RPBE ΔSCF on r2SCAN+rVV10 geometries gives a surface Pd atom (bonded to 9 Pd, and to C of the adsorbate; 0.2 Å above the adsorbate-free surface's top heavy atom) beside intact adsorbed Mo(CO)6 on clean Pd(111) (adsorbed at a surface density of 0.95 × 10¹⁴ per cm²) (remark: its lab check passed, but had no case like this; at best metastable, as a reacted form is lower) a Pd 3d5/2 core-level binding energy relative to EF (calibrated against one experimental peak) of 335.44 eV and a palladium 3d5/2 core-electron binding energy shift (ΔCEBE) from the same level in the substrate of 0.35 eV.